DFT results

Y2CoAgO6 (R-3), on the lattice of Y2CoCuO6 by DFT (r2SCAN) (remark: doubtful) → maximum atom-resolved spin moment 0.585 Bohr magnetons
ZrW₂NbC₄ (C2/m, no. 12) by mBEEF → electronic density of states near the Fermi level (within about 0.2 eV) 0.247 states/eV per atom
Ag₃In₅ (Pmmm, no. 47) by DFT (PBEsol) → atomic volume 21 Å^3/atom
Ca₂PdAu₃In₂ (P3m1, no. 156), pressure: 1 GPa by DFT (r2SCAN) → atomic volume 22 Å^3/atom